First-principles data

According to PBEsol, Ba2BiI (R-3m) has a formation energy from the elements of -1.42 eV atom⁻¹.

At the LDA level, cubic CrMn2Ni (Fm-3m) (remark: doubtful) shows a formation energy from the elements of 0.13 eV atom⁻¹.

According to r²SCAN, trigonal Ag2ReF6 (P-3m1) has a formation energy from the elements of -1.79 eV atom⁻¹.

According to r²SCAN, orthorhombic Pb2ZnTe3 (Immm) has a formation energy from the elements of -0.37 eV atom⁻¹.

According to MS1, monoclinic Ca3La6BC2Pb3 (C2/m) (remark: doubtful: it includes the strain energy of another functional's geometry) has a formation energy from the elements of -0.41 eV atom⁻¹.

According to r2SCAN+SOC, tetragonal In2BiTe (P4/mmm) has a formation energy from the elements of -0.20 eV atom⁻¹.

At the RPA@r2SCAN level, Zr3TaGe2 (P-3m1) shows a formation energy from the elements of -0.51 eV atom⁻¹.

At the PET-OMat-S (machine-learned potential) level, ZnScPdNi (F-43m) shows a formation energy from the elements of -0.58 eV atom⁻¹.

At the PBEsol level, a sheet of WCrO6 shows a formation energy from the elements of -1.81 eV atom⁻¹.

At the HSE06 level, trigonal Ca3Au2Mg2Sb4 (P-3m1) (remark: doubtful: it includes the strain energy of another functional's geometry) shows a formation energy from the elements of -0.86 eV atom⁻¹.

At the rVV10 level, NiOF3 (C2/m) shows a formation energy from the elements of -1.27 eV atom⁻¹.

According to LDA, monoclinic Ge4SeTe3 (Cm) has a formation energy from the elements of -0.13 eV atom⁻¹.

At the SOGGA level, tetragonal HfCoC2 (P4/nmm) shows a formation energy from the elements of -0.42 eV atom⁻¹.

According to r²SCAN, monoclinic Cd3Be3Se2Te4 (Cm) has a formation energy from the elements of -0.56 eV atom⁻¹.

According to LDA, cubic TaMo2 (Fd-3m) has a formation energy from the elements of 0.06 eV atom⁻¹.

According to r²SCAN, orthorhombic CuH2OCl (Pmma) has a formation energy from the elements of -0.75 eV atom⁻¹.

At the LDA level, CoCuAgAl3 (I4/mmm) (remark: doubtful: it includes the strain energy of another functional's geometry) shows a formation energy from the elements of -0.32 eV atom⁻¹.

According to PET-OMat-S (machine-learned potential), hexagonal Sc2N (P63mc) has a formation energy from the elements of -1.30 eV atom⁻¹.

According to LAK, rhombohedral CsAlS2 (R-3m) has a formation energy from the elements of -1.26 eV atom⁻¹.

According to LDA, tetragonal CrPt4Zn (P4/mmm) (remark: not the ground state; doubtful: it includes the strain energy of another functional's geometry) has a formation energy from the elements of -0.32 eV atom⁻¹.

According to PBEsol, monoclinic Ni3PdSn3 (Cm) has a formation energy from the elements of -0.24 eV atom⁻¹.

According to r²SCAN, orthorhombic SnGe2Si2 (Imm2) has a formation energy from the elements of 0.09 eV atom⁻¹.

According to r²SCAN, hexagonal Sr4PdCuZn2 (P-6) has a formation energy from the elements of -0.31 eV atom⁻¹.

In the lab, AlAs (F-43m) shows a formation enthalpy of -120 kJ/mol. At the PET-MAD-S 1.6 (machine-learned potential) level, tetragonal aluminum arsenide (I4/mmm) shows a formation energy from the elements of -0.26 eV atom⁻¹.

According to r²SCAN, tetragonal CsMg4SbBi2 (P4/mmm) has a formation energy from the elements of -0.55 eV atom⁻¹.

According to PET-OMat-S (machine-learned potential), half-Heusler VCoGe has a formation energy from the elements of -0.38 eV atom⁻¹.

According to SOGGA, monoclinic Ba5Mg (C2/m) has a formation energy from the elements of 0.01 eV atom⁻¹.

According to LDA, trigonal HfPt2Se5Te (P3m1) (remark: doubtful: it includes the strain energy of another functional's geometry) has a formation energy from the elements of -0.57 eV atom⁻¹.

At the PET-OMat-S (machine-learned potential) level, hexagonal Nb4Co3 (P6/mmm) shows a formation energy from the elements of -0.12 eV atom⁻¹.

According to MACE-MPA-0 (machine-learned potential), Ti5C4O (R-3m) has a formation energy from the elements of -1.31 eV atom⁻¹.

At the OFR2 level, rhombohedral SrMgCu4Sn2 (R-3m) (remark: doubtful: it includes the strain energy of another functional's geometry) shows a formation energy from the elements of -0.14 eV atom⁻¹.

At the PBEsol+SOC level, cubic VRu3 (Pm-3m) shows a formation energy from the elements of -0.07 eV atom⁻¹.